DFT (LDA) run on Ga2CS (R3m), neutral Ga vacancy (3-fold site), 28-atom cell (remark: doubtful) finished: net spin moment of the cell = 1 μB
DFT (r2SCAN) run on orthorhombic Ti-Ta-Nb-Al compound TiTaNbAl9 (Fmm2, No. 42), substitutional indium impurity at the aluminum site (next to 8 Al, 2 Ta and 2 Ti), doped with 3.7% indium finished: density of states within about 0.4 eV of the Fermi level = 0.257 states/eV per atom
PBEsol+D3 run on monoclinic Ga2PAs (Cm, No. 8), neutral phosphorus vacancy, -0.75% equibiaxial strain in (11-20) ∥ cubic {110}, supercell size: 36 atoms, pure elemental reservoirs (remark: doubtful: it includes the strain energy of another functional's geometry) finished: formation energy = 3.18 eV
DFT-PBEsol run on cubic aluminum gallium arsenide (Al3GaAs4) (P-43m, No. 215) finished: volume = 22.9 Å³ per atom